First-principles data

| compound | symmetry | case | theory | remark | result |
|---|---|---|---|---|---|
| LaAgGa2 | Cmcm | - | PBEsol | - | theoretical bandgap energy 0.00 eV |
| WRh₃ intermetallic | No. 194 | molybdenum incorporated on the tungsten sublattice, 1 of 6 replaced | PBEsol | - | substitution energy 0.11 eV |
| Pt3ZrTeSe7 | P3m1 | neutral Zr interstitial, 36-atom cell, from the pure elements | r2SCAN+D3(BJ) | - | formation enthalpy -1.64 eV |
| Mg₂NbPd₃ intermetallic | No. 123 | (1 0 1) surface plane, 5.6 Å thin film | HSE06 | doubtful: it includes the strain energy of another functional's geometry | surface energy σ 1.60 J/m^2 |
| Na2AgPbCl6 | R3 | neutral Cl vacancy (site 1 of 2), 30-atom cell | HSE06 | - | electronic density of states near the Fermi level (within about 0.4 eV) 0.174 states/eV per atom |
| Cu₂GeS₂Se | No. 44 | tin incorporated on the germanium sublattice, 1 of 5 replaced | r²SCAN | - | unit-cell parameter a 3.853 Å; lattice parameter b 11.35 Å; c-axis lattice parameter 5.397 Å; ⟨d⟩ from the doped site to its 4 NNs 2.506 Å; volume change per atom 1.686 % |
| Ba₂IrO₄ (barium iridium oxide) | No. 139 | (0 0 1) surface plane, 19.8 Å thin film | r²SCAN | - | work function 2.16 eV |
| NaRaIrH₆ (sodium radium iridium hydride) | No. 216 | (1 1 0) surface plane, 8.4 Å thin film | r²SCAN | doubtful: the cells may differ in a second way, such as a distortion that only some of them made, so their differences needn't come from the stated change | electron affinity χ 1.33 eV |
| o-silicon diphosphide | No. 62 | 2D slab, 1L | r2SCAN+D3(BJ) | - | directionally averaged hole effective mass (harmonic mean) 1.724 m0 |
| chalcopyrite CuAlS2 | I-42d | Au substituting for Al, 1 in 8 | revM06 | doubtful | total spin moment ms of the cell 0.000 Bohr magnetons |
| A-type yttrium(III) oxide | No. 164 | - | HSE06 | - | unit-cell parameter a 3.644 Å; c-axis lattice parameter 5.839 Å |
| Nb₂Co₂In intermetallic | No. 127 | (1 0 0) surface plane, 7.0 Å thin film | LDA | doubtful: it includes the strain energy of another functional's geometry | surface energy σ 2.43 J/m^2 |
| CoNi2Sn4 | R-3m | Fe substituting for Ni, 1 in 8 | SOGGA | doubtful: it includes the strain energy of another functional's geometry | substitution energy 0.84 eV |
| Ca3Sc3ZnS8 | R-3m | neutral S interstitial, 60-atom cell | r²SCAN | - | electronic density of states near the Fermi level (within about 0.4 eV) 0.250 states/eV per atom |
| ScAl2B6 | P6/mmm | - | optB88-vdW | - | electronic density of states near the Fermi level (within about 0.4 eV) 0.162 states/eV per atom |
| InGaS₂ (indium gallium sulfide) | No. 140 | - | PBEsol | - | reflectivity at 589 nm 27.53 %; 589 nm refractive index 3.167; 193 nm refractive index 1.790; extinction coefficient κ (λ = 193 nm) 1.981 |
| MgIn₂AlSn₂ intermetallic | No. 72 | - | r²SCAN | - | mass density 5.717 g/cm3; avg. NN distance rNN 2.930 Å; unit-cell parameter a 6.550 Å; lattice parameter b 14.11 Å; c-axis lattice parameter 6.518 Å; mean bond length at the Al site for 12-fold coordination 3.131 Å |
| T′-phase lanthanum cuprate | - | gold incorporated on the copper sublattice, 1 of 5 replaced | WC | doubtful: the average over energy may be far from the value at the Fermi level itself, and can even change the other way | electronic density of states near the Fermi level (within about 0.4 eV) 0.149 states/eV per atom |
| CrFeSb₄ (chromium iron antimonide) | No. 10 | - | r²SCAN | - | unit-cell parameter a 5.898 Å; lattice parameter b 3.337 Å; c-axis lattice parameter 6.751 Å; mass density 7.435 g/cm3; avg. NN distance rNN 2.605 Å; conventional unit-cell parameter β 90.38 deg |
| MnGeS₄ | No. 12 | 2D slab, 1L | r2SCAN+rVV10 | - | electronic density of states near the Fermi level (within about 0.2 eV) 0.123 states/eV per atom; degree of spin polarisation around EF 18.24 %; largest local spin magnetic moment μ_spin 3.065 Bohr magnetons |
| Mg₂Ag₂In intermetallic | No. 127 | - | mBEEF | doubtful | electronic density of states near the Fermi level (within about 0.2 eV) 0.222 states/eV per atom |
| Ba2GaBi5 | I4mm | neutral Ba vacancy, 32-atom cell | mBEEF | - | electronic density of states near the Fermi level (within about 0.4 eV) 0.508 states/eV per atom |
| Mg₃Cd₃S₂Se₄ | No. 8 | antimony incorporated on the selenium sublattice (site 2 of 4), 1 of 12 replaced | r²SCAN | - | unit-cell parameter a 15.71 Å; lattice parameter b 4.178 Å; c-axis lattice parameter 10.10 Å; ⟨d⟩ from the doped site to its 4 NNs 2.768 Å; volume change per atom 1.246 % |
| CaNiSb₂ (calcium nickel antimonide) | No. 129 | neutral antimony-on-nickel antisite, 32-atom simulation cell | HSE06 | - | electronic density of states near the Fermi level (within about 0.4 eV) 0.373 states/eV per atom |
| Ca₄Pd₂N (calcium palladium nitride) | No. 139 | (1 0 0) surface plane, 4.7 Å thin film | rev-vdW-DF2 | - | electronic density of states near the Fermi level (within about 0.2 eV) 0.446 states/eV per atom |
| HfCoAl2 | P4/mmm | Ta substituting for Hf, 1 in 8 | r²SCAN | - | unit-cell parameter a 2.928 Å; c-axis lattice parameter 6.898 Å; ⟨d⟩ from the doped site to its 12 NNs 2.915 Å; volume change per atom -0.931 % |
| Ca₂Ge₃O₈(1 1 0) surface | No. 12 | 15.4 Å thin film | HISS | doubtful: it includes the strain energy of another functional's geometry | surface energy σ 0.94 J/m^2 |
| HfZrC (hafnium zirconium carbide) | No. 156 | (11-20) surface plane, 6.5 Å thin film | SevenNet-l3i5 (machine-learned potential) | - | surface energy σ 1.90 J/m^2 |
| Pb₄Sn₃S₄Se₃ | No. 8 | neutral vacant selenium site (site 2 of 3), 42-atom simulation cell | HSE06 | doubtful: the cells may differ in a second way, such as a distortion that only some of them made, so their differences needn't come from the stated change | theoretical widest gap in the density of states around EF 0.526 eV; theoretical occupied-unoccupied gap 0.526 eV |
| HfRhZn₂ intermetallic | No. 35 | - | HSE12 | - | electronic density of states near the Fermi level (within about 0.4 eV) 0.359 states/eV per atom |
| Hf4SSe3Te4 | Pm | Lu substituting for Hf (site 3 of 4), 1 in 8 | HSE06+D3(BJ) | - | theoretical occupied-unoccupied gap 0.000 eV |
| Mg₃Y₃IrZn₂ intermetallic | No. 189 | - | r²SCAN | - | enthalpy of formation -0.42 eV per atom |